Calculated properties

1. CoAlO3 in R-3, (11-20) surface, 7.2 Å film: PBE+U theoretical band gap 0.7 eV
2. (010)-oriented Al1 Ga4 In1 N6 surface in Cm, 4.9 Å film: LDA electron affinity χ 4.6 eV